DFT results

When Zr₄N₃H (R3m) is calculated with isotropic Eliashberg theory in r²SCAN, the superconducting temperature by isotropic Eliashberg theory is 0.4 K.

When the (110) Y₄ZrRu₂N surface (C2/c) is calculated with r²SCAN, the surface energy is 1.4 J/m2.